Computed values

formula & space group & case & method & remark & result \\
\hline
Mg2C & P-3m1 & - & r2SCAN & - & computed band gap 0.0 eV \\
NiPtBa$_{2}$(11-20) surface & R3m & 8.6 Å thick & HSE06 & doubtful: it includes the strain energy of another functional's geometry & surface energy 0.4 J/m2 \\
La$_{3}$Ba$_{5}$S$_{8}$ & R-3m & - & r2SCAN & - & lattice constant a 8.713 Å; lattice constant c 21.65 Å \\
ordered ZnSe$_{0.75}$Te$_{0.25}$ & I-42m & - & DD-r²SCANH & - & computed widest gap near the Fermi level 2.438 eV; computed gap between filled and empty levels 2.438 eV \\
ordered In$_{0.5}$Ga$_{0.5}$Se$_{0.875}$Te$_{0.125}$ & P1 & neutral In vacancy (site 2 of 4), 32 atoms per supercell, pure elements as reference & MACE-MPA-0+D3(BJ) (machine-learned potential) & - & defect formation energy 2.4 eV \\
ZrAuCu & - & (100) film, about 8 Å thick, with Ti for the outermost Au & HSE06 & - & net moment 0.5 μB/atom \\
beta-WSi$_{2}$ & - & substitutional S on the Si site, 16.7% S doping & r2SCAN & - & lattice constant a 4.591 Å; lattice constant c 6.693 Å; mean distance from the doped site to its 10 nearest neighbours 2.660 Å; change in volume per atom 2.631 % \\
Co$_{7}$V & Fm-3m & - & r2SCAN & doubtful & lattice constant a 7.065 Å \\
Ga$_{7}$Ag & Fm-3m & substitutional Al on the Ga site (next to 12 Ga), 1 out of 28 & HSE06 & - & density of states within about 0.4 eV of the Fermi level 0.358 states/eV per atom \\
CuMnLi$_{14}$O$_{9}$ & P3 & - & PBEsol & - & computed band gap 0.0 eV \\
VScYAsO$_{8}$ & I-4m2 & - & r2SCAN & - & energy of formation -2.9 eV/atom \\
Ir$_{4}$ZrMg$_{3}$ & P4/mmm & - & HSEsol & - & density of states within about 0.4 eV of the Fermi level 0.277 states/eV per atom \\